Calculated properties

r²SCAN ΔSCF on r²SCAN+rVV10 geometries predicts that a Cl atom (bonded to B, and to Hf of the surface) of intact adsorbed BCl3 on fluorinated monoclinic HfO2(001), with 7.6 bridging F per nm² (coverage 0.95 per nm²) (remark: its lab check passed, but had no case like this; one of several forms of this termination; the surface is metastable, as it has a lower form; partly dissociated, with a bond stretched by over 18%) has a Cl 2p3/2 BE (vs. E_vac of the adsorbate-free surface, one-point calibration to experiment) of 204.39 eV.
PBEsol ΔSCF on r²SCAN+rVV10 geometries gives a Cl atom (bonded to Al; accepting an H bond from O) of intact adsorbed AlMe2Cl on SiO2(10-10) (α-quartz) hydroxylated with 7.6 vicinal silanols per nm² (coverage 0.76 per nm²) (remark: its lab check passed, but had no case like this) a Cl 2p3/2 BE (vs. E_vac of the adsorbate-free surface, one-point calibration to experiment) of 204.40 eV.